DFT results

Hf2O (Pnnm) by G0W0@r2SCAN => excited-electron lifetime at 2 eV from one-shot GW 7.7 fs, single-shot GW inelastic MFP of excited electrons at 2 eV 3.6 nm, single-shot GW inelastic MFP of excited electrons at 5 eV 0.7 nm, τh at 2 eV (G₀W₀) 3.5 fs, hot-hole inelastic mean free path λh at 2 eV from one-shot GW 1.0 nm
AuRhBa2 (P6_3/mmc), start: r²SCAN by G0W0@r2SCAN => excited-electron lifetime at 2 eV from one-shot GW 3.06 fs, single-shot GW inelastic MFP of excited electrons at 2 eV 0.9 nm, τh at 2 eV (G₀W₀) 2.4 fs, hot-hole inelastic mean free path λh at 2 eV from one-shot GW 0.3 nm, single-shot GW inelastic MFP of excited electrons at 5 eV 0.4 nm
Ir2YB2C (I4/mmm) by G0W0@r2SCAN => excited-electron lifetime at 2 eV from one-shot GW 11.4 fs, single-shot GW inelastic MFP of excited electrons at 2 eV 6.8 nm, single-shot GW inelastic MFP of excited electrons at 5 eV 1.6 nm, τh at 2 eV (G₀W₀) 4.1 fs, hot-hole inelastic mean free path λh at 2 eV from one-shot GW 1.58 nm
ordered YSe0.75S0.25 (I4/mmm), start: r²SCAN by G0W0@r2SCAN => excited-electron lifetime at 2 eV from one-shot GW 4.5 fs, single-shot GW inelastic MFP of excited electrons at 2 eV 2.5 nm, τh at 2 eV (G₀W₀) 3.0 fs, hot-hole inelastic mean free path λh at 2 eV from one-shot GW 1.9 nm, single-shot GW inelastic MFP of excited electrons at 5 eV 0.7 nm